Computed values

According to hybrid DFT (HSE06), the vacancy–fluorine complex (V_C–F_C) in 4H-carborundum (4H host, spin-1/2 pair with charge 0 on two quasi-cubic carbon sites, roughly C1 symmetry) has a net spin on all the C atoms of 0.20 electrons, a net spin on all the F atoms of 0.10 electrons and a net spin on all the Si atoms of 0.70 electrons.